Simulation summary

We ran hybrid DFT (HSE06) on the point defect As(Si) in β-Si₃N₄ [P6₃/m, No. 176] (in its lowest form at each charge) (remark: not checked against measurements) and found that its shift of the defect formation energy on -1.5% hydrostatic volume change, q = -1, Fermi level pinned at the valence band maximum is 116 meV, its shift of the defect formation energy on +1.5% hydrostatic volume change, q = -1, Fermi level pinned at the valence band maximum is -128 meV, its change in defect formation energy at -2% biaxial strain in the (001) plane for charge state -1, with the Fermi level at the VBM is 412 meV, its change in defect formation energy at +2% biaxial strain in the (001) plane for charge state -1, with the Fermi level at the VBM is -514 meV, its E_form(ε = -1%) − E_form(ε = 0), uniaxial σ ∥ [100], q = -1, E_F = E_V, lowest-energy orientation is -21 meV and its E_form(ε = +1%) − E_form(ε = 0), uniaxial σ ∥ [100], q = -1, E_F = E_V, lowest-energy orientation is -142 meV.
We ran hybrid DFT (HSE06) on Zn(Al)–Va(N) in AlN (in its lowest form at each charge) (remark: not checked against measurements) and found that its shift of the defect formation energy on -1.5% hydrostatic volume change, q = +2, Fermi level pinned at the valence band maximum is 204 meV, its shift of the defect formation energy on +1.5% hydrostatic volume change, q = +2, Fermi level pinned at the valence band maximum is -207 meV, its change in defect formation energy at -2% biaxial strain in the (001) plane for charge state +2, with the Fermi level at the VBM is 64 meV, its change in defect formation energy at +2% biaxial strain in the (001) plane for charge state +2, with the Fermi level at the VBM is -147 meV, its E_form(ε = -1%) − E_form(ε = 0), uniaxial σ ∥ [100], q = +2, E_F = E_V, lowest-energy orientation is -2 meV and its E_form(ε = +1%) − E_form(ε = 0), uniaxial σ ∥ [100], q = +2, E_F = E_V, lowest-energy orientation is -34 meV.
We ran hybrid DFT (HSE06) on B(Si)–Cᵢ in Si (in its lowest form at each charge) and found that its shift of the defect formation energy on -1.5% hydrostatic volume change, q = -1, Fermi level pinned at the valence band maximum is -37 meV, its shift of the defect formation energy on +1.5% hydrostatic volume change, q = -1, Fermi level pinned at the valence band maximum is 34 meV and its E_form(ε = -1%) − E_form(ε = 0), uniaxial σ ∥ [110], q = -1, E_F = E_V, lowest-energy orientation is -198 meV.
When O on N's site next to O on N's site in BN [F-43m] (in its lowest form at each charge) is calculated with hybrid DFT (HSE06) (remark: not checked against measurements), the formation energy change ΔE_form of the defect in charge state 0 for a -1.5% hydrostatic change in cell volume is 151 meV, the formation energy change ΔE_form of the defect in charge state 0 for a +1.5% hydrostatic change in cell volume is -152 meV, the strain-induced change in formation energy of the defect in charge state 0, most favourable orientation, (001) biaxial strain of -2% is -75 meV, the strain-induced change in formation energy of the defect in charge state 0, most favourable orientation, (001) biaxial strain of +2% is -503 meV, the formation enthalpy change of the defect in charge state 0 with uniaxial loading along [110] to -1% strain, preferred orientation is -59 meV and the formation enthalpy change of the defect in charge state 0 with uniaxial loading along [110] to +1% strain, preferred orientation is -306 meV.
We ran DFT-PBEsol on the point defect Sb(Nb) in Nb (remark: this method makes the host too soft in shear; this method missed its lab check) and found that its formation energy relative to the unstrained crystal at -1.5% hydrostatic volume strain is 41 meV, its formation energy relative to the unstrained crystal at +1.5% hydrostatic volume strain is -40 meV, its strain-induced change in formation energy, (110) biaxial strain of -2% is 49 meV, its strain-induced change in formation energy, (110) biaxial strain of +2% is 5 meV, its strain-induced shift in formation energy, uniaxial stress along [100], ε = -1% is 7 meV and its strain-induced shift in formation energy, uniaxial stress along [100], ε = +1% is -10 meV.
When the point defect Ta(Ge) in Ge (in its lowest form at each charge) is calculated with hybrid DFT (HSE06), the shift of the defect formation energy on -1.5% hydrostatic volume change, q = -1, Fermi level pinned at the valence band maximum is 70 meV, the shift of the defect formation energy on +1.5% hydrostatic volume change, q = -1, Fermi level pinned at the valence band maximum is -68 meV, the formation energy shift for q = -1 at E_F = E_V under -2% in-plane biaxial strain on (001), energetically preferred orientation is -2 meV, the formation energy shift for q = -1 at E_F = E_V under +2% in-plane biaxial strain on (001), energetically preferred orientation is -311 meV, the E_form(ε = -1%) − E_form(ε = 0), uniaxial σ ∥ [110], q = -1, E_F = E_V, lowest-energy orientation is -42 meV and the E_form(ε = +1%) − E_form(ε = 0), uniaxial σ ∥ [110], q = -1, E_F = E_V, lowest-energy orientation is -75 meV.
We ran hybrid DFT (HSE06) on Rh on Si's site in 3C-SiC [F-43m] (in its lowest form at each charge) (remark: the spin is unsure; a charge isn't stable at this strain; not checked against measurements) and found that its shift of the defect formation energy on -1.5% hydrostatic volume change, q = -1, Fermi level pinned at the valence band maximum is 130 meV, its formation energy shift for q = -1 at E_F = E_V under -2% in-plane biaxial strain on (001), energetically preferred orientation is 58 meV, its formation energy shift for q = -1 at E_F = E_V under +2% in-plane biaxial strain on (001), energetically preferred orientation is -518 meV, its E_form(ε = -1%) − E_form(ε = 0), uniaxial σ ∥ [110], q = -1, E_F = E_V, lowest-energy orientation is -39 meV and its E_form(ε = +1%) − E_form(ε = 0), uniaxial σ ∥ [110], q = -1, E_F = E_V, lowest-energy orientation is -138 meV.
When Mg(Hf)–Va(O) in monoclinic HfO₂ (in its lowest form at each charge) is calculated with hybrid DFT (HSE06) (remark: not checked against measurements), the shift of the defect formation energy on -1.5% hydrostatic volume change, q = -2, Fermi level pinned at the valence band maximum is 12 meV, the shift of the defect formation energy on +1.5% hydrostatic volume change, q = -2, Fermi level pinned at the valence band maximum is 3 meV, the change in defect formation energy at -2% biaxial strain in the (001) plane for charge state -2, with the Fermi level at the VBM is 131 meV, the change in defect formation energy at +2% biaxial strain in the (001) plane for charge state -2, with the Fermi level at the VBM is -145 meV, the change in defect formation energy at -1% strain under uniaxial stress along [100], charge state -2, Fermi level at the VBM is 82 meV and the change in defect formation energy at +1% strain under uniaxial stress along [100], charge state -2, Fermi level at the VBM is -85 meV.
When Hᵢ–Hᵢ in bromellite (BeO) (in its lowest form at each charge) is calculated with hybrid DFT (HSE06) (remark: not checked against measurements), the formation energy change ΔE_form of the defect in charge state 0 for a -1.5% hydrostatic change in cell volume is 143 meV, the formation energy change ΔE_form of the defect in charge state 0 for a +1.5% hydrostatic change in cell volume is -140 meV, the formation energy at -2% (001) biaxial strain relative to the unstrained crystal, q = 0 is 305 meV, the formation energy at +2% (001) biaxial strain relative to the unstrained crystal, q = 0 is -303 meV, the formation enthalpy change of the defect in charge state 0 with uniaxial loading along [100] to -1% strain, preferred orientation is 57 meV and the formation enthalpy change of the defect in charge state 0 with uniaxial loading along [100] to +1% strain, preferred orientation is -57 meV.
When B on Ga's site next to B on Ga's site in wurtzite GaN [P63mc] (in its lowest form at each charge) is calculated with hybrid DFT (HSE06) (remark: the pair may not be bound; not checked against measurements), the formation energy change ΔE_form of the defect in charge state 0 for a -1.5% hydrostatic change in cell volume is -502 meV, the formation energy change ΔE_form of the defect in charge state 0 for a +1.5% hydrostatic change in cell volume is 482 meV, the formation energy at -2% (001) biaxial strain relative to the unstrained crystal, q = 0 is -1072 meV, the formation energy at +2% (001) biaxial strain relative to the unstrained crystal, q = 0 is 950 meV, the formation enthalpy change of the defect in charge state 0 with uniaxial loading along [100] to -1% strain, preferred orientation is -174 meV and the formation enthalpy change of the defect in charge state 0 with uniaxial loading along [100] to +1% strain, preferred orientation is 170 meV.
We ran hybrid DFT (HSE06) on Ge(La)–Hᵢ in hexagonal La₂O₃ (in its lowest form at each charge) (remark: not checked against measurements) and found that its shift of the defect formation energy on -1.5% hydrostatic volume change, q = +2, Fermi level pinned at the valence band maximum is 55 meV, its shift of the defect formation energy on +1.5% hydrostatic volume change, q = +2, Fermi level pinned at the valence band maximum is -68 meV, its change in defect formation energy at -2% biaxial strain in the (001) plane for charge state +2, with the Fermi level at the VBM is -338 meV, its change in defect formation energy at +2% biaxial strain in the (001) plane for charge state +2, with the Fermi level at the VBM is 370 meV, its E_form(ε = -1%) − E_form(ε = 0), uniaxial σ ∥ [100], q = +2, E_F = E_V, lowest-energy orientation is 19 meV and its E_form(ε = +1%) − E_form(ε = 0), uniaxial σ ∥ [100], q = +2, E_F = E_V, lowest-energy orientation is 19 meV.
When the point defect As(O) in ZnO (in its lowest form at each charge) is calculated with hybrid DFT (HSE06) (remark: not checked against measurements), the shift of the defect formation energy on -1.5% hydrostatic volume change, q = +1, Fermi level pinned at the valence band maximum is 246 meV, the shift of the defect formation energy on +1.5% hydrostatic volume change, q = +1, Fermi level pinned at the valence band maximum is -240 meV, the change in defect formation energy at +2% biaxial strain in the (001) plane for charge state +1, with the Fermi level at the VBM is -439 meV, the E_form(ε = -1%) − E_form(ε = 0), uniaxial σ ∥ [100], q = +1, E_F = E_V, lowest-energy orientation is 49 meV and the E_form(ε = +1%) − E_form(ε = 0), uniaxial σ ∥ [100], q = +1, E_F = E_V, lowest-energy orientation is -69 meV.
When Va(Ge)–Fᵢ in zinc-blende SiGe [F4̄3m, No. 216] (an ordered alloy, in its lowest form at each charge) is calculated with hybrid DFT (HSE06) (remark: not checked against measurements), the shift of the defect formation energy on -1.5% hydrostatic volume change, q = -2, Fermi level pinned at the valence band maximum is -32 meV, the shift of the defect formation energy on +1.5% hydrostatic volume change, q = -2, Fermi level pinned at the valence band maximum is 15 meV, the E_form(ε = -1%) − E_form(ε = 0), uniaxial σ ∥ [110], q = -2, E_F = E_V, lowest-energy orientation is -249 meV and the E_form(ε = +1%) − E_form(ε = 0), uniaxial σ ∥ [110], q = -2, E_F = E_V, lowest-energy orientation is -123 meV.
When C(O)–Va(O) in monoclinic ZrO₂ [P2₁/c, No. 14] (in its lowest form at each charge) is calculated with hybrid DFT (HSE06) (remark: the supercell may bias an open shell's anisotropy; not checked against measurements), the shift of the defect formation energy on -1.5% hydrostatic volume change, q = -1, Fermi level pinned at the valence band maximum is 102 meV, the shift of the defect formation energy on +1.5% hydrostatic volume change, q = -1, Fermi level pinned at the valence band maximum is -72 meV, the change in defect formation energy at -2% biaxial strain in the (001) plane for charge state -1, with the Fermi level at the VBM is 216 meV, the change in defect formation energy at +2% biaxial strain in the (001) plane for charge state -1, with the Fermi level at the VBM is -182 meV, the change in defect formation energy at -1% strain under uniaxial stress along [100], charge state -1, Fermi level at the VBM is 68 meV and the change in defect formation energy at +1% strain under uniaxial stress along [100], charge state -1, Fermi level at the VBM is -65 meV.
We ran hybrid DFT (HSE06) on the point defect Sb(Ti) in anatase TiO₂ [I4₁/amd, No. 141] (in its lowest form at each charge) (remark: not checked against measurements) and found that its shift of the defect formation energy on -1.5% hydrostatic volume change, q = +1, Fermi level pinned at the valence band maximum is 107 meV, its change in defect formation energy at -2% biaxial strain in the (001) plane for charge state +1, with the Fermi level at the VBM is 57 meV and its change in defect formation energy at -1% strain under uniaxial stress along [100], charge state +1, Fermi level at the VBM is 10 meV.
We ran hybrid DFT (HSE06) on the point defect Rh(C) in cubic diamond (C) (in its lowest form at each charge) and found that its shift of the defect formation energy on -1.5% hydrostatic volume change, q = +1, Fermi level pinned at the valence band maximum is 510 meV, its shift of the defect formation energy on +1.5% hydrostatic volume change, q = +1, Fermi level pinned at the valence band maximum is -495 meV, its formation energy shift for q = +1 at E_F = E_V under -2% in-plane biaxial strain on (001), energetically preferred orientation is 1354 meV, its formation energy shift for q = +1 at E_F = E_V under +2% in-plane biaxial strain on (001), energetically preferred orientation is -894 meV, its E_form(ε = -1%) − E_form(ε = 0), uniaxial σ ∥ [110], q = +1, E_F = E_V, lowest-energy orientation is 346 meV and its E_form(ε = +1%) − E_form(ε = 0), uniaxial σ ∥ [110], q = +1, E_F = E_V, lowest-energy orientation is -227 meV.